DFT results

1. O5 Si1 Sr3 [No. 215]: AM05 m_e* 0.43 m₀
2. Al1 Cd1 Ga1 Na2 S8 Zn3 [No. 1]: TM directional harmonic mean hole mass ⟨1/m_h*⟩⁻¹ 0.649 m₀
3. Li3 S3 Sb1 Te1 [No. 160]: PBEsol single-crystal elastic constant C13 6.07 GPa, single-crystal elastic constant C33 12.06 GPa, single-crystal elastic constant C44 6.59 GPa, VRH Poisson's ratio 0.265, isotropic aggregate V_P 2.395 km/s, v_t (polycrystal) 1.354 km/s
4. HfTaGa [P4/nmm]: PBEsol (remark: without LO-TO splitting) highest-frequency Γ mode without LO–TO splitting 223 1/cm
5. Ni1 W1 Zr2 [No. 123]: r2SCAN ΔE_f -0.1 eV per atom
6. Cl6 Mg1 Rb1 Sc1 [No. 149]: PET-OMAD-S (machine-learned potential) bulk modulus B_0 18 GPa
7. Ca1 Cr1 O1 Se1 [No. 31]: HISS (remark: doubtful) calculated band gap E_g 2.4 eV
8. Cd1 S2 Zn1 [No. 122]: PBEsol static dielectric constant 10
9. In2 Ir1 Zn1 [No. 194]: HSEsol calculated band gap E_g 0.0 eV
10. Ba2Sr2P2O [I4/mmm]: GAM volume per atom 29 Å3/atom
11. B2 Mo1 Sc1 [No. 38]: r2SCAN λ_ep 0.315, electronic mean free path at T = 300 K 8.275 nm
12. Ag1 P3 Si2 [No. 44]: MS-PBEl (remark: doubtful: it includes the strain energy of another functional's geometry) ΔE_f -0.1 eV per atom